Calculated properties

## Pt<sub>4</sub>Pd<sub>3</sub>Rh (I4/mmm)
r²SCAN results
reflectance (450 nm): 71 %
reflectance (550 nm): 76 %
reflectance (633 nm): 78 %
reflectance (650 nm): 78 %

## Al<sub>3</sub>CoZr<sub>3</sub>Si<sub>2</sub> (P-62m)
r²SCAN results
reflectance (450 nm): 50 %
reflectance (550 nm): 50 %
reflectance (633 nm): 54 %
reflectance (650 nm): 54 %

## In<sub>2</sub>Rh<sub>4</sub>LaCa (P-6m2)
r²SCAN results
reflectance (450 nm): 53 %
reflectance (550 nm): 56 %
reflectance (633 nm): 58 %
reflectance (650 nm): 57 %

## Pt<sub>7</sub>TaSr<sub>2</sub>P<sub>3</sub> (I-4m2)
r²SCAN results
reflectance (450 nm): 47 %
reflectance (550 nm): 47 %
reflectance (633 nm): 49 %
reflectance (650 nm): 50 %

## ZrAt2Cl (Cmcm)
r²SCAN+rVV10 results
reflectance (450 nm): 27 %
reflectance (550 nm): 18 %
reflectance (633 nm): 15 %
reflectance (650 nm): 15 %

## Ca2SnS (R-3m)
r²SCAN+rVV10 results
reflectance (450 nm): 36 %
reflectance (550 nm): 45 %
reflectance (633 nm): 51 %
reflectance (650 nm): 52 %

## Sn<sub>2</sub>GaPd<sub>3</sub> (Cmcm)
r²SCAN results
reflectance (450 nm): 54 %
reflectance (550 nm): 58 %
reflectance (633 nm): 63 %
reflectance (650 nm): 63 %

## IrPt<sub>2</sub>Te<sub>6</sub> (P-31m)
r²SCAN+rVV10 results
reflectance (450 nm): 55 %
reflectance (550 nm): 56 %
reflectance (633 nm): 54 %
reflectance (650 nm): 54 %

## CuMoHf (P4/nmm)
r²SCAN results
reflectance (450 nm): 56 %
reflectance (550 nm): 57 %
reflectance (633 nm): 52 %
reflectance (650 nm): 50 %

## Zn<sub>4</sub>PdRh<sub>3</sub> (P4/mmm)
r²SCAN results
reflectance (450 nm): 52 %
reflectance (550 nm): 53 %
reflectance (633 nm): 53 %
reflectance (650 nm): 53 %

## Co<sub>2</sub>YGeB (I4mm)
r²SCAN results
reflectance (450 nm): 42 %
reflectance (550 nm): 42 %
reflectance (633 nm): 47 %
reflectance (650 nm): 49 %

## PrSn2 (Cmmm)
r²SCAN results
reflectance (450 nm): 50 %
reflectance (550 nm): 52 %
reflectance (633 nm): 57 %
reflectance (650 nm): 57 %

## L21 AlTaCo<sub>2</sub>
r²SCAN results
reflectance (450 nm): 52 %
reflectance (550 nm): 50 %
reflectance (633 nm): 44 %
reflectance (650 nm): 43 %

## Zn<sub>3</sub>PtLa<sub>4</sub> (P4/mmm)
r²SCAN results
reflectance (450 nm): 58 %
reflectance (550 nm): 60 %
reflectance (633 nm): 59 %
reflectance (650 nm): 59 %

## Al<sub>3</sub>PtLa<sub>2</sub>CaGe<sub>2</sub> (Amm2)
r²SCAN results
reflectance (450 nm): 53 %
reflectance (550 nm): 52 %
reflectance (633 nm): 53 %
reflectance (650 nm): 53 %

## SnNb<sub>2</sub>Ta (Ama2)
r²SCAN results
reflectance (450 nm): 52 %
reflectance (550 nm): 55 %
reflectance (633 nm): 57 %
reflectance (650 nm): 57 %

## Y3SnTe2 (Immm)
r²SCAN+rVV10 results
reflectance (450 nm): 35 %
reflectance (550 nm): 36 %
reflectance (633 nm): 37 %
reflectance (650 nm): 37 %

## PtCeSi<sub>2</sub> (Cmcm)
r²SCAN results
reflectance (450 nm): 46 %
reflectance (550 nm): 49 %
reflectance (633 nm): 50 %
reflectance (650 nm): 50 %

## In<sub>2</sub>ZnIr<sub>2</sub>RhY<sub>3</sub> (Amm2)
r²SCAN results
reflectance (450 nm): 52 %
reflectance (550 nm): 51 %
reflectance (633 nm): 53 %
reflectance (650 nm): 54 %

## PdSn4As2 (C2/m)
r²SCAN+rVV10 results
reflectance (450 nm): 52 %
reflectance (550 nm): 53 %
reflectance (633 nm): 53 %
reflectance (650 nm): 53 %

## CuMnBaAs<sub>2</sub> (I-4m2)
r²SCAN results
reflectance (450 nm): 34 %
reflectance (550 nm): 34 %
reflectance (633 nm): 31 %
reflectance (650 nm): 30 %

## CsBa2Mn2H11 (I4/mmm)
r²SCAN results
reflectance (450 nm): 9 %
reflectance (550 nm): 18 %
reflectance (633 nm): 14 %
reflectance (650 nm): 14 %

## EuNi2P2 (I4/mmm)
r²SCAN results
reflectance (450 nm): 44 %
reflectance (550 nm): 46 %
reflectance (633 nm): 47 %
reflectance (650 nm): 47 %

## Zn<sub>8</sub>RhY<sub>3</sub> (R3m)
r²SCAN results
reflectance (450 nm): 50 %
reflectance (550 nm): 55 %
reflectance (633 nm): 55 %
reflectance (650 nm): 55 %